Calculated properties

At the r2SCAN level, PtAsO4 in I41md shows a shear modulus of 68.4 GPa, a Young's modulus of 184 GPa, a Poisson ratio of 0.35, a density of 8.55 g/cm³, a hydrostatic bulk modulus of 194 GPa and a universal anisotropy index of 2.3.
At the r2SCAN level, LaCu₂AlSn in P4/nmm shows a mean Bader charge (La) of 1.48 e, a mean Bader charge (Cu) of -1.02 e, a mean Bader charge (Al) of 0.97 e and a mean Bader charge (Sn) of -0.41 e.
At the r2SCAN level, Ba₃Mo₂O₉ in R-3c shows a field gradient Vzz (Ba) of 2.92 ×10²¹ V/m², a field gradient's asymmetry (Ba) of 0.97, a quadrupole coupling size (Ba) of 16.7 MHz, a highest NQR line (Ba) of 9.56 MHz, a field gradient Vzz (Mo) of 8.76 ×10²¹ V/m² and a field gradient's asymmetry (Mo) of 0.00.
According to r2SCAN, CaCu₂Si in P6₃/mmc has a resistivity times mean free path along worst axis of 25.9 ×10⁻¹⁶ Ω m².
According to r2SCAN, Y₂IrAs in Amm2 has a resistivity times mean free path along worst axis of 184 ×10⁻¹⁶ Ω m².
At the HSE06 level, Ca₂RuInN in P4/mmm shows a calculated band gap of 0.00 eV.
At the r2SCAN level, Ba₄Mg₃Ag₂ in C2/m shows a states at the Fermi level per eV per atom of its element (Ba 5d) of 1.05 and a states at the Fermi level per eV per atom of its element (Ag 4d) of 0.030.
According to r2SCAN+U+rVV10, In₃TiBr₆ in P2₁/c has a nearest neighbours (Ti–Br) of 2.57 Å and a nearest neighbours (In–Br) of 3.14 Å.